{"formula": "the gas-phase ligand exchange MoH2Cp2 + TiCl4 → MoHCp2Cl + TiHCl3", "xc": "ωB97X-D3(BJ)", "Mo–H interatomic distance for the bond that reacts in the first reactant [Å]": 1.67, "MBO(Mo–H) for the reacting bond in the first reactant": 0.84, "Hirshfeld charge of Mo in the first reactant [e]": 0.35, "second reactant's reacting Ti–Cl bond length [Å]": 2.16, "MBO(Ti–Cl) for the reacting bond in the second reactant": 1.20, "Hirshfeld charge of the titanium atom in the second reactant [e]": 0.42}
{"formula": "reactant complex of the gas-phase abstraction MoH2Cp2 + F → MoHCp2 + HF", "case": "doublet", "xc": "ωB97X-D3(BJ)", "distance between the Mo and H atoms whose bond is broken in the reaction [Å]": 1.66, "Mayer bond order of the reaction's scissile Mo–H bond": 0.84, "d(F–H) for the bond formed by the reaction [Å]": 2.25, "fluorine-hydrogen bond order from Mayer analysis for the bond that the reaction forms": 0.00}
{"formula": "gas-phase reaction MoH2Cp2 + SiH(OSiH3)3 → MoH(Si(OSiH3)3)Cp2 + H2", "case": "second reactant: a molecular model of a hydride; surface modeled: silica", "xc": "ωB97X-D3(BJ)", "Mo–H interatomic distance for the bond that reacts in the first reactant [Å]": 1.67, "MBO(Mo–H) for the reacting bond in the first reactant": 0.84, "Hirshfeld charge of Mo in the first reactant [e]": 0.35, "second reactant's reacting H–Si bond length [Å]": 1.47, "MBO(H–Si) for the reacting bond in the second reactant": 0.97}